Formula; Space group; System; Functional; Result
ordered Ta₀.₅Nb₀.₅MoC; No. 156; -; r2SCAN; "unit cell dimension a 3.101 Å; lattice parameter c 9.521 Å"
AgCa₆RhSr₂; No. 225; -; r2SCAN; unit cell dimension a 11.60 Å
Al₃IrMg₂; No. 166; -; r2SCAN; "unit cell dimension a 5.250 Å; lattice parameter c 12.51 Å"
ordered Zr₀.₇₅Ti₀.₂₅Te₂; No. 12; -; r2SCAN+D3(BJ); "unit cell dimension a 27.60 Å; lattice parameter b 3.934 Å; lattice parameter c 6.799 Å"
La₂NaNbO₆; No. 146; Pb replacing La (site 2 of 2), 1 of 6 replaced; PBEsol; "unit cell dimension a 5.828 Å; lattice parameter c 14.33 Å; average distance from the dopant site to its 6 nearest neighbors 2.389 Å; change in cell volume per atom 0.124 %"
AsAuS₄; No. 2; P replacing S (site 1 of 4), 1 of 24 replaced; r2SCAN+D3(BJ); "unit cell dimension a 5.688 Å; lattice parameter b 6.962 Å; lattice parameter c 7.980 Å; average distance from the dopant site to its 2 nearest neighbors 2.201 Å; change in cell volume per atom -3.730 %"
Ni5Al3; Cmmm; Zn substituting for Ni (next to 4 Al and 8 Ni), 1 in 20; r2SCAN; "unit cell dimension a 6.516 Å; lattice parameter b 7.454 Å; lattice parameter c 3.768 Å; average distance from the dopant site to its 12 nearest neighbors 2.557 Å; change in cell volume per atom 0.890 %"
ordered ZrS₁.₇₅Se₀.₂₅; -; I replacing S (site 3 of 3) in a sheet, 1 of 21 replaced; r2SCAN; "unit cell dimension a 7.420 Å; vertical distance between the top and bottom atoms 3.652 Å; average distance from the dopant site to its 3 nearest neighbors 3.059 Å; relative change in area per atom 0.189 %"